Calculated properties

Au2I3 (R-3c) | PBE | electronic density of states near the Fermi level (within about 0.2 eV) 0.826 states/eV per atom
HfW3Mo2N6 (C2/m), -3.6% biaxial strain in the (001) plane | PBE | longest Mo–neighbour distance in the first coordination sphere 2.244 Å | lattice strain perpendicular to the (001) planes 2.035 %
zinc-blende indium phosphide (F-43m), +2% biaxial strain in the (001) plane | PBE | crystallographic density Dx 4.495 g/cm³ | ⟨dNN⟩ 2.597 Å | shortest In–neighbor distance in the first coordination shell 2.597 Å | longest In–neighbour distance in the first coordination sphere 2.597 Å | lattice strain perpendicular to the (001) planes -2.131 %; vs experimental value: unstrained InP (F-43m): density 4.787 g/cm³ (300 K)
TaWS2Se2 (P3m1), at 4 GPa | r2SCAN | electronic density of states near the Fermi level (within about 0.2 eV) 0.414 states/eV per atom